First-principles data

When Ti₂VN₃(010) surface [P2₁/m] (t_film = 8.8 Å) is calculated with DFT-PBEsol, the surface energy is 2.69 J/m2.

We ran PET-OMat-S (machine-learned potential) on La4Co2PdAuC2 [I4/mmm] (remark: doubtful: the cell and its end members may not have kept one structure) and found that its energy of mixing from La2CoPdC and La2CoAuC in the P4/mmm structure is 0.328 meV/atom.

When ScCuAg₄ [R3m] is calculated with DFT-r2SCAN (remark: doubtful: the cell and its end members may not have kept one structure), the energy of mixing from ScCu5 and ScAg5 in the F-43m structure is 7.842 meV/atom.

When Ti₆Ga₂O(111) surface [Fm3̄m] (t_film = 18.5 Å) is calculated with DFT-r2SCAN, the work function is 4.29 eV.